Simulation summary

Al8Fe3 [#15] by r2SCAN → net magnetic moment 0.00 μB/atom
IrLa4O7 [#12] by r2SCAN (remark: the magnetic order is undecided) → net magnetic moment 0.03 μB/atom
Mo2OsTa3 [#164] by r2SCAN → net magnetic moment 0.00 μB/atom
BeAl2SiN4 [Pmn21] by r2SCAN → net magnetic moment 0.00 μB/atom
BHf4N2 [#63] by r2SCAN → net magnetic moment 0.00 μB/atom
YTeBr [Pmmn] by r2SCAN+rVV10 → net magnetic moment 0.00 μB/atom
Fe2GaTi [#225] by OFR2 → net magnetic moment 0.22 μB/atom
Ba(SCN)2 [C2/c] by r2SCAN → net magnetic moment 0.00 μB/atom
AsMgPSi [#9] by r2SCAN → net magnetic moment 0.00 μB/atom
Fe15Pt [#221] by r2SCAN → net magnetic moment 2.54 μB/atom
CZnZr2 [#194] by r2SCAN → net magnetic moment 0.00 μB/atom
Bi6IO12 [#148] by r2SCAN (remark: the magnetic order is undecided) → net magnetic moment 0.05 μB/atom
S6Sn5 [#2] by r2SCAN → net magnetic moment 0.00 μB/atom
NaO4V2 [#15] by r2SCAN+U (remark: the magnetic order is undecided) → net magnetic moment 0.43 μB/atom
BaCaF4 [#36] by r2SCAN → net magnetic moment 0.00 μB/atom
CuSb3Zr5 [#193] by r2SCAN → net magnetic moment 0.00 μB/atom
As4Cu6Sr [#139] by r2SCAN → net magnetic moment 0.00 μB/atom
ZrGe2O6 [P42/mnm] by r2SCAN → net magnetic moment 0.00 μB/atom
CuSn2Y [#129] by r2SCAN → net magnetic moment 0.00 μB/atom
Sr-gehlenite (Al2O7SiSr2) [#35] by r2SCAN → net magnetic moment 0.00 μB/atom
BrCl3Mo [#12] by r2SCAN+D4 (remark: the magnetic order is undecided) → net magnetic moment 0.20 μB/atom
Ba8Mn8O21 [#6] by r2SCAN → net magnetic moment 0.00 μB/atom
Li2Pd [P6/mmm] by r2SCAN → net magnetic moment 0.00 μB/atom
Ag8Na3Pb [#160] by r2SCAN → net magnetic moment 0.00 μB/atom